* Pt2Te3 (space group C2/m), neutral platinum self-interstitial, 30-atom supercell, Pt-rich conditions: SevenNet-l3i5 (machine-learned potential) (remark: doubtful: it includes the strain energy of another functional's geometry) formation energy 0.94 eV
* Ir3La (space group C2/m), neutral antisite iridium on the lanthanum sublattice (16-fold site), 36-atom supercell, Ir-rich conditions: PBEsol formation energy 2.18 eV
* W2As3 (space group C2/m), neutral antisite arsenic on the tungsten sublattice (6-fold site), 30-atom supercell, As-rich conditions: r²SCAN (remark: doubtful: it includes the strain energy of another functional's geometry) formation energy 2.46 eV
* ordered Cd0.8Hg0.2S (space group Cm), neutral sulfur vacancy (site 2 of 5), supercell size: 30 atoms, reference: pure elements: PET-OMAD-S (machine-learned potential) formation energy 1.55 eV
* Zr2CN (space group R-3m), neutral N vacancy, 28-atom cell, from the pure elements: MACE-MPA-0 (machine-learned potential) formation energy 3.35 eV
* ZrHfSi2O8 (space group Pm), neutral silicon vacancy (site 2 of 2), supercell size: 24 atoms, reference: pure elements: PBE formation energy 13.50 eV
* Al3P2As (space group C222), neutral aluminum self-interstitial, supercell size: 24 atoms, reference: pure elements: SevenNet-0 (machine-learned potential) formation energy 1.97 eV
* ordered Ga0.5Al1.5O3 (space group R3), neutral aluminum vacancy (site 3 of 3), supercell size: 70 atoms, reference: pure elements: PET-OMat-S+D3(BJ) (machine-learned potential) formation energy 12.05 eV
* TaNbN2 (space group Amm2), neutral Nb-on-Ta antisite, under +3% of biaxial strain in the (11-20) plane, 32-atom cell, from the pure elements: PET-OMAD-S (machine-learned potential) formation energy -0.09 eV
* ordered Ge0.5Si0.5O2 (space group Cmmm), neutral silicon vacancy, supercell size: 24 atoms, reference: pure elements: PBEsol (remark: doubtful: it includes the strain energy of another functional's geometry) formation energy 13.83 eV
* Zr2Ge2PCl (space group P4mm), neutral antisite chlorine on the phosphorus sublattice, supercell size: 24 atoms, reference: pure elements: PBE formation energy -0.09 eV
* TaWSSe3 (space group P3m1), neutral Ta vacancy, 24-atom cell, from the pure elements: LDA (remark: doubtful: it includes the strain energy of another functional's geometry) formation energy 3.66 eV